DFT results

Ir-Al compound Ir4Al, (100)-cut slab, around 9 Å thick, {310} surface in the parent cubic setting, substitutional Pt on the outermost Ir sites by PBEsol → average distance from each atom to its closest neighbor 2.607 Å, thickness d from the bottommost to the topmost atom 8.218 Å, nearest-neighbour separation between a substitutional atom and the host film 2.545 Å
(100) Sc5Si2Te2 surface [Cmce], film thickness 14.2 Å by PET-OMat-S (machine-learned potential) → surface energy σ 0.3 J/m^2
Ti4Fe2As3 [Amm2], (010) surface, 22.1 Å film by r2SCAN (remark: doubtful) → surface energy σ 1.7 J/m^2
Ca2LaAlN (calcium lanthanum aluminum nitride) [P4/mmm] by r2SCAN → electronic density of states near the Fermi level (within about 0.4 eV) 0.739 states/eV per atom
AgCu [R-3m], Zn substituting for Cu, 1 in 16 by r2SCAN → lattice parameter along the a axis 2.775 Å, unit-cell parameter c 13.19 Å, average distance from the impurity site to the 12 nearest atoms 2.772 Å, relative change in volume per atom 0.433 %
Li3LaNb4O12 (lithium lanthanum niobium oxide) [Im-3], Bi atom occupying a Nb lattice site, sublattice concentration 1/8 by HSE06 → electronic density of states near the Fermi level (within about 0.4 eV) 0.087 states/eV per atom
ordered In0.25Al0.75P0.75As0.25 [P1], Ga atom occupying an Al lattice site (site 2 of 3), sublattice concentration 1/12 by MACE-MPA-0+D3(BJ) (machine-learned potential) → substitution energy 0.3 eV
Ru-Co-Ni-Al compound RuCo2Ni3Al6 [I4mm], neutral Al-site vacancy (site 2 of 3), supercell of 24 atoms by r2SCAN → electronic density of states near the Fermi level (within about 0.4 eV) 0.362 states/eV per atom, electron spin polarization in an energy window around EF 18.17 %, total magnetization of the cell 3.499 μB, maximum spin magnetic moment on a single atom 0.995 μB
Cu-Zn-Al compound Cu3ZnAl2 [Imma], (001) surface, film thickness 18.8 Å by PBEsol (remark: doubtful) → WF 4.7 eV
Ca3ScCoO6 (calcium scandium cobalt oxide) [R-3c], Sn atom occupying a Co lattice site, sublattice concentration 1/4 by HSE06 → theoretical ε(lowest unoccupied) − ε(highest occupied) 1.313 eV, total magnetization of the cell 1 μB, maximum spin magnetic moment on a single atom 0.456 μB
Ti-Nb-Mn-Ru compound TiNbMnRu [F-43m], (110) surface, film thickness 8.6 Å by r2SCAN (remark: doubtful: a missing or small moment may come from starting with too little spin, or none) → WF 4.5 eV
Y-Ir-Pd compound Y4Ir2Pd [R-3m], (10-11) surface, film thickness 4.1 Å by optB88-vdW (remark: doubtful: it includes the strain energy of another functional's geometry) → surface energy σ 1.3 J/m^2